HSE06 + spin-orbit coupling predicts that the GaAsP (50% P)–In<sub>0.0625</sub>Al<sub>0.9375</sub>As<sub>0.3125</sub>P<sub>0.6875</sub> heterointerface, strained to GaP (001) has a band offset CBM(In<sub>0.0625</sub>Al<sub>0.9375</sub>As<sub>0.3125</sub>P<sub>0.6875</sub>) − CBM(GaAs<sub>0.5</sub>P<sub>0.5</sub>) of -0.552 eV, a band offset VBM(GaAs<sub>0.5</sub>P<sub>0.5</sub>) − VBM(In<sub>0.0625</sub>Al<sub>0.9375</sub>As<sub>0.3125</sub>P<sub>0.6875</sub>) of 0.638 eV, a calculated bandgap of GaAs<sub>0.5</sub>P<sub>0.5</sub> of 1.816 eV and a calculated bandgap of In<sub>0.0625</sub>Al<sub>0.9375</sub>As<sub>0.3125</sub>P<sub>0.6875</sub> of 1.902 eV.

r2SCAN+rVV10 gives Cd(0001) on a HfO<sub>2</sub>(001) (baddeleyite structure) substrate (remark: this method failed a lab check: a work of adhesion's change between two substrates) a work of separation of 0.60 J/m^2, a min(W<sub>sep</sub>, 2γ_metal) of 0.60 J/m^2 and a θ<sub>c</sub> of 73 deg.

r2SCAN+rVV10 with HSE06 band edges gives BaPdS<sub>2</sub>(110) grown on WS<sub>2</sub>(0001) a band offset VBM(BaPdS<sub>2</sub>) − VBM(WS<sub>2</sub>) of 0.56 eV and a band offset CBM(BaPdS<sub>2</sub>) − CBM(WS<sub>2</sub>) of 0.26 eV.

r2SCAN+rVV10 with HSE06 band edges predicts that I4/mmm Ba2SnO4(001) on Pnma PbCl2(100) has a band offset VBM(Ba<sub>2</sub>SnO<sub>4</sub>) − VBM(PbCl<sub>2</sub>) of 3.29 eV.

r2SCAN+rVV10 predicts that ScPdSb(110) on CaF<sub>2</sub>(110) has a work of separation of 0.78 J/m^2, a shortest nearest-neighbor distance across the interface of 2.05 Å and a potential step due to the interface dipole of 2.61 eV.

r2SCAN+rVV10 with HSE06 band edges gives AgAlS<sub>2</sub>(101) grown on MgGeP<sub>2</sub>(101), fit 2 (remark: this method missed its lab check) a band offset VBM(AgAlS<sub>2</sub>) − VBM(MgGeP<sub>2</sub>) of -0.46 eV and a band offset CBM(AgAlS<sub>2</sub>) − CBM(MgGeP<sub>2</sub>) of 0.65 eV.

r2SCAN+rVV10 gives VH<sub>2</sub>(111) on Cu<sub>3</sub>Ge(100) a work of separation of 1.92 J/m^2, a shortest nearest-neighbor distance across the interface of 1.76 Å and a contact potential difference of -0.43 eV.

r2SCAN+rVV10 gives CaAl<sub>4</sub>O<sub>7</sub>(100) on Ba<sub>2</sub>ZnO<sub>3</sub>(001) a work of separation of 1.51 J/m^2, a shortest nearest-neighbor distance across the interface of 1.72 Å and a potential step due to the interface dipole of 0.70 eV.

r2SCAN+rVV10 with dielectric-dependent hybrid r2SCAN band edges gives CuInTe<sub>2</sub>(110) grown on ZnSnSb<sub>2</sub>(110) (remark: not checked against measurements) a band offset VBM(CuInTe<sub>2</sub>) − VBM(ZnSnSb<sub>2</sub>) of -0.31 eV and a band offset CBM(CuInTe<sub>2</sub>) − CBM(ZnSnSb<sub>2</sub>) of 0.15 eV.

r2SCAN with HSE06 band edges gives RhGa on top of 6H-SiC(0001) (remark: this method failed its lab check) an n-SBH of 1.45 eV and a p-SBH of 1.45 eV.

r2SCAN+rVV10 gives bcc W(111) on Hf<sub>2</sub>S(0001) a work of separation of 4.55 J/m^2, a shortest nearest-neighbor distance across the interface of 2.63 Å and a contact potential difference of -0.22 eV.

r2SCAN+rVV10 with HSE06 band edges gives MgNb<sub>2</sub>O<sub>6</sub>(100) grown on MoSe<sub>2</sub>(0001) a band offset VBM(MgNb<sub>2</sub>O<sub>6</sub>) − VBM(MoSe<sub>2</sub>) of -0.94 eV and a band offset CBM(MgNb<sub>2</sub>O<sub>6</sub>) − CBM(MoSe<sub>2</sub>) of 2.84 eV.

r2SCAN+rVV10 with HSE06 band edges predicts that the tetragonal MoO<sub>2</sub>(100)/GaSb(110) interface (remark: this method failed a lab check: a barrier's change between two metals on one substrate) has an n-SBH of 0.59 eV and a p-SBH of 0.03 eV.

r2SCAN+rVV10 with HSE06 band edges gives F-43m BeTe(110) on Fd-3m Si(110), fit 3 (remark: this method missed its lab check) a band offset VBM(BeTe) − VBM(Si) of -0.31 eV and a band offset CBM(BeTe) − CBM(Si) of 0.95 eV.

r2SCAN+rVV10 gives CuAu(101) on a Ca-terminated CaSnO<sub>3</sub>(010) (orthorhombic perovskite type) substrate (remark: this method failed a lab check: a work of adhesion's change between two substrates) a work of separation of 0.93 J/m^2, a min(W<sub>sep</sub>, 2γ_metal) of 0.93 J/m^2 and a θ<sub>c</sub> of 110 deg.

r2SCAN+rVV10 with HSE06 band edges gives the Ag(100)/FeF<sub>2</sub>(001) interface (remark: this method failed a lab check: a barrier's change between two metals on one substrate) an n-SBH of 1.98 eV and a p-SBH of 1.73 eV.